Simulation summary

Within r2SCAN+rVV10, C18H18N4O8S2Zn (P-1) is found to have a B/G ratio of 2.42, a longitudinal acoustic velocity of 4.64 km s⁻¹, a speed of sound (transverse waves) of 2.40 km s⁻¹, a mean acoustic wave velocity of 2.68 km s⁻¹, a Debye temperature θD of 378 K and a minimal lattice thermal conductivity (k_min) of 1.2 W m⁻¹ K⁻¹.
Within r2SCAN+rVV10, Y(HSeO3)(SeO3)·2H2O (P212121) is found to have a B/G ratio of 1.97, a longitudinal acoustic velocity of 4.32 km s⁻¹, a speed of sound (transverse waves) of 2.38 km s⁻¹, a mean acoustic wave velocity of 2.65 km s⁻¹, a Debye temperature θD of 353 K and a minimal lattice thermal conductivity (k_min) of 1.0 W m⁻¹ K⁻¹.
Rb4Ag2SbP (Amm2) was studied in r2SCAN+rVV10, where its B/G ratio equals 2.46, its longitudinal acoustic velocity equals 2.71 km s⁻¹, its speed of sound (transverse waves) equals 1.39 km s⁻¹, its mean acoustic wave velocity equals 1.56 km s⁻¹, its Debye temperature θD equals 144 K and its minimal lattice thermal conductivity (k_min) equals 0.29 W m⁻¹ K⁻¹.
Within r2SCAN+rVV10, C17H12BrNO (P-1) is found to have a B/G ratio of 2.02, a longitudinal acoustic velocity of 3.55 km s⁻¹, a speed of sound (transverse waves) of 1.94 km s⁻¹, a mean acoustic wave velocity of 2.16 km s⁻¹, a Debye temperature θD of 299 K and a minimal lattice thermal conductivity (k_min) of 0.89 W m⁻¹ K⁻¹.
Fe(CO3)(O2) (P1) was studied in r2SCAN+U+rVV10, where its B/G ratio equals 2.37, its longitudinal acoustic velocity equals 5.50 km s⁻¹, its speed of sound (transverse waves) equals 2.86 km s⁻¹, its mean acoustic wave velocity equals 3.20 km s⁻¹, its Debye temperature θD equals 433 K and its minimal lattice thermal conductivity (k_min) equals 1.3 W m⁻¹ K⁻¹.
Within r2SCAN, CuAuSe4 (P21/m) is found to have a B/G ratio of 1.65, a longitudinal acoustic velocity of 3.16 km s⁻¹, a speed of sound (transverse waves) of 1.83 km s⁻¹, a mean acoustic wave velocity of 2.04 km s⁻¹, a Debye temperature θD of 214 K and a minimal lattice thermal conductivity (k_min) of 0.48 W m⁻¹ K⁻¹.
Within r2SCAN, Ti3NbB4 (Amm2) (remark: metallic, and in good metals electrons carry most of the heat) is found to have a B/G ratio of 1.13, a longitudinal acoustic velocity of 9.65 km s⁻¹, a speed of sound (transverse waves) of 6.16 km s⁻¹, a mean acoustic wave velocity of 6.77 km s⁻¹, a Debye temperature θD of 912 K and a minimal lattice thermal conductivity (k_min) of 2.5 W m⁻¹ K⁻¹.
Within r2SCAN+U, CaCr2(PO4)2 (P-1) is found to have a B/G ratio of 2.05, a longitudinal acoustic velocity of 6.24 km s⁻¹, a speed of sound (transverse waves) of 3.39 km s⁻¹, a mean acoustic wave velocity of 3.78 km s⁻¹, a Debye temperature θD of 488 K and a minimal lattice thermal conductivity (k_min) of 1.4 W m⁻¹ K⁻¹.
Within r2SCAN, HfNiRhCu (Pmmm) (remark: metallic, and in good metals electrons carry most of the heat) is found to have a B/G ratio of 2.29, a longitudinal acoustic velocity of 5.05 km s⁻¹, a speed of sound (transverse waves) of 2.65 km s⁻¹, a mean acoustic wave velocity of 2.97 km s⁻¹, a Debye temperature θD of 368 K and a minimal lattice thermal conductivity (k_min) of 1.0 W m⁻¹ K⁻¹.
Within r2SCAN, MgZr3C (Cmcm) (remark: metallic, and in good metals electrons carry most of the heat) is found to have a B/G ratio of 1.73, a longitudinal acoustic velocity of 5.78 km s⁻¹, a speed of sound (transverse waves) of 3.30 km s⁻¹, a mean acoustic wave velocity of 3.67 km s⁻¹, a Debye temperature θD of 406 K and a minimal lattice thermal conductivity (k_min) of 0.95 W m⁻¹ K⁻¹.
PbSbO2Cl (Cmcm) was studied in r2SCAN, where its B/G ratio equals 2.13, its longitudinal acoustic velocity equals 3.63 km s⁻¹, its speed of sound (transverse waves) equals 1.95 km s⁻¹, its mean acoustic wave velocity equals 2.18 km s⁻¹, its Debye temperature θD equals 243 K and its minimal lattice thermal conductivity (k_min) equals 0.59 W m⁻¹ K⁻¹.
C12H15ClN2OS (P-1) was studied in r2SCAN+rVV10, where its B/G ratio equals 2.37, its longitudinal acoustic velocity equals 3.62 km s⁻¹, its speed of sound (transverse waves) equals 1.88 km s⁻¹, its mean acoustic wave velocity equals 2.11 km s⁻¹, its Debye temperature θD equals 292 K and its minimal lattice thermal conductivity (k_min) equals 0.89 W m⁻¹ K⁻¹.
Na9U3Si4O20F2 (P2/m) was studied in r2SCAN+U, where its B/G ratio equals 1.95, its longitudinal acoustic velocity equals 5.14 km s⁻¹, its speed of sound (transverse waves) equals 2.83 km s⁻¹, its mean acoustic wave velocity equals 3.16 km s⁻¹, its Debye temperature θD equals 396 K and its minimal lattice thermal conductivity (k_min) equals 1.1 W m⁻¹ K⁻¹.
Within r2SCAN, CsHgAlF6 (Imma) is found to have a B/G ratio of 2.03, a longitudinal acoustic velocity of 3.58 km s⁻¹, a speed of sound (transverse waves) of 1.95 km s⁻¹, a mean acoustic wave velocity of 2.18 km s⁻¹, a Debye temperature θD of 257 K and a minimal lattice thermal conductivity (k_min) of 0.66 W m⁻¹ K⁻¹.
Within r2SCAN+rVV10, Au2SbS2 (C2/m) is found to have a B/G ratio of 4.76, a longitudinal acoustic velocity of 2.29 km s⁻¹, a speed of sound (transverse waves) of 0.93 km s⁻¹, a mean acoustic wave velocity of 1.05 km s⁻¹, a Debye temperature θD of 108 K and a minimal lattice thermal conductivity (k_min) of 0.28 W m⁻¹ K⁻¹.
Mn2Co (I4/mmm) was studied in r2SCAN (remark: metallic, and in good metals electrons carry most of the heat), where its B/G ratio equals 1.31, its longitudinal acoustic velocity equals 5.74 km s⁻¹, its speed of sound (transverse waves) equals 3.53 km s⁻¹, its mean acoustic wave velocity equals 3.89 km s⁻¹, its Debye temperature θD equals 499 K and its minimal lattice thermal conductivity (k_min) equals 1.3 W m⁻¹ K⁻¹.